DFT results

Calculations on a Ru_Zn center in Zn2SiO4 phase II (site fraction 1/16) with r2SCANh yield a theoretical largest gap near EF of 1.748 eV and a theoretical HOMO-LUMO energy gap ΔEHL of 1.748 eV. In experiments on undoped Zn2SiO4 (willemite, R-3), the band gap is 5.4 eV.